Calculated properties

With SevenNet-l3i5 (machine-learned potential), we obtain for MgLa<sub>2</sub>SiO<sub>6</sub> [R-3] a lowest optical phonon at the zone centre (negative if imaginary) of 29.62 cm⁻¹. Calculations on hcp cadmium (-1.5% [11-20] uniaxial strain) with HSE06 yield a lowest optical phonon at the zone centre (negative if imaginary) of 39.91 cm⁻¹. Calculations on LaPt<sub>4</sub>Al<sub>3</sub> [R-3m] (+2.25% (11-20) biaxial strain, out-of-plane dimension fixed) with r2SCAN yield a lowest optical phonon at the zone centre (negative if imaginary) of 59.35 cm⁻¹. Measurements on ZrSiO4 (I41/amd) find a thermal conductivity of 6 W/(m K) (zircon), a thermal conductivity of 0.0401 W/(cm K) (zircon, single crystal, in the basal plane, 318.7 K, natural crystal with some impurity) and a thermal conductivity of 4.8 W/(m K) (zircon, along c, 298 K). With PBEsol, we obtain for ZrSiO4 [I41/amd] a lowest optical phonon at the zone centre (negative if imaginary) of 127.3 cm⁻¹, a mean lattice thermal conductivity at 300 K of 20.96 W/(m K), a lattice thermal conductivity across the c axis at 300 K of 19.91 W/(m K), a lattice thermal conductivity along the c axis at 300 K of 23.06 W/(m K) and a mean lattice thermal conductivity at 300 K with a single isotope of each element of 21.33 W/(m K). Calculations on NiAs-type SnCu ([0001], [11-20] shear strain component = +1.5%) with HSE06 yield a lowest optical phonon at the zone centre (negative if imaginary) of 98.08 cm⁻¹. With r2SCAN, we obtain for Sr<sub>2</sub>AuO<sub>4</sub> [I4/mmm] a lowest optical phonon at the zone centre (negative if imaginary) of 81.07 cm⁻¹. With SevenNet-0 (machine-learned potential), we obtain for Ti<sub>3</sub>TaN [Pm-3m] a lowest optical phonon at the zone centre (negative if imaginary) of 104.9 cm⁻¹. With r2SCAN, we obtain for BaWF<sub>6</sub> [Fm-3m] (remark: doubtful) a lowest optical phonon at the zone centre (negative if imaginary) of 23.90 cm⁻¹.